According to r²SCAN+rVV10 with HSE06 band edges, Sb replacing Se in CsGaSe3 [P21/c] (4e position (0.05, 0.68, 0.86), grown under conditions most conducive to this defect) (remark: further charges may be stable) has an E_f(q = +1, E_F = E_VBM) of 1.05 eV, an E_f(q = 0, E_F = E_VBM) of 1.93 eV and an E_f(q = -1, E_F = E_VBM) of 2.81 eV.
According to r²SCAN with HSE06 band edges, N replacing O in layered perovskite lanthanum dititanate [P21] (2a site at (0.27, 0.66, 0.59)) has an emission bandwidth at 300 K for electron capture by a center of charge 0 of 0.63 eV.
At the r2SCAN meta-GGA level, the (010) surface of La(SO4)Cl [P21/c] (ending in La over O, from the bulk band edges) shows a conduction band minimum below the vacuum level of 1.78 eV.
According to r2SCAN meta-GGA, the (100) facet of Cu2MgSiSe2S2 [C2] (outermost layer half a layer of Cu, subsurface SeS) has an out-of-plane displacement of outer copper atoms (positive away from the slab centre) of -1.07 angstrom.
At the r2SCAN meta-GGA level, the (10-10) facet of ruthenium trioxide (RuO3) [P6322] (outermost layer half a layer of O, subsurface RuO2) shows an out-of-plane displacement of outer oxygen atoms (positive away from the slab centre) of 0.23 angstrom.
According to r2SCAN meta-GGA, the (011) facet of orthorhombic molybdenum nickel boride (outermost layer half a layer of Ni, subsurface MoB) has an out-of-plane displacement of outer nickel atoms (positive away from the slab centre) of -0.09 angstrom.
According to r²SCAN+U, the (110) surface of Sc3WO7 [C2221] (ending in half a plane of O over 2 O, 2 Sc, 2 Sc, 2 O, 2 O and 2 O, from the bulk band edges) has a conduction band minimum below the vacuum level of 3.55 eV.
According to r2SCAN meta-GGA, the (10-11) facet of strontium nitride bromide (Sr2NBr) [R-3m] (outermost layer half a layer of Br, subsurface Sr, from the bulk band edges) has a conduction band minimum below the vacuum level of 1.22 eV.
At the r2SCAN meta-GGA level, a statistically disordered mixed crystal of Ti0.75Sc0.25Rh3 [Pm-3m] shows a mean nearest-neighbour Ti–Rh distance of 2.70 angstrom and a mean nearest-neighbour Sc–Rh distance of 2.75 angstrom.
At the r2SCAN meta-GGA level, the (11-20) facet of BaFe2Al9 [P6/mmm] (outermost layer half a layer of Al, subsurface 2 Al and BaFe2Al3) shows a γ_surf of 1.33 J/m^2.
According to r2SCAN meta-GGA, the (0001) facet of CaZrRuO6 [P-31c] (outermost layer half a layer of Ca, subsurface 3 O) has a tensile surface stress τ averaged over in-plane directions of -2.1 N/m.
According to r²SCAN with HSE06 band edges, a H interstitial defect in ZnTaO3F [P-1] has a charge-state transition level (−1/+1) referenced to the VBM of 4.39 eV and a charge-state transition level (−1/+1) under the CBM of 1.59 eV.